Task: estimate the HSE06 result for a neutral O vacancy defect (site 3 of 8) in monoclinic Hf1 O8 Ti2 V1 (space group Cm) (36-atom supercell, referenced to the pure elements).
Answer: E_form 4.12 eV

Task: estimate the PET-OMAD-S (machine-learned potential) result for a neutral Sc-on-Zn antisite defect (site 3 of 3) in tetragonal Ag1 Sc4 Zn5 (space group P4/mmm) (40-atom supercell, referenced to the pure elements).
Answer: E_form 1.53 eV

Task: estimate the LAK result for the neutral O interstitial in monoclinic Ag3 Br1 I2 (space group Cm) (30-atom supercell, referenced to the pure elements) (remark: doubtful: it includes the strain energy of another functional's geometry).
Answer: E_form 0.86 eV

Task: estimate the r2SCAN+rVV10+SOC result for a neutral Al vacancy defect (site 8 of 9) in monoclinic Al9 Cu1 Ni1 Pt4 (space group Cm) (45-atom supercell, referenced to the pure elements) (remark: doubtful: it includes the strain energy of another functional's geometry).
Answer: E_form 2.31 eV

Task: estimate the PBEsol result for a neutral Ge vacancy defect (site 13 of 13) in monoclinic ordered Sn₀.₅Ge₆.₅C (space group Cm) (48-atom supercell, referenced to the pure elements) (remark: doubtful: a label or description may not fit the structure that was computed).
Answer: E_form 0.13 eV

Task: estimate the vdW-DF2 result for a neutral Hf vacancy in HfSnS4 (space group P-3m1) (36-atom cell, from the pure elements) (remark: doubtful: it includes the strain energy of another functional's geometry).
Answer: E_form 7.34 eV

Task: estimate the r²SCAN result for a neutral H interstitial in TiPtCuAl (space group F-43m) (32-atom cell, from the pure elements).
Answer: E_form 0.64 eV

Q: What does OFR2 give for a neutral Mg-on-Ga antisite in MgPdGa (space group P-6m2) (36-atom cell, from the pure elements) (remark: doubtful: it includes the strain energy of another functional's geometry)?
A: The E_form is 0.29 eV.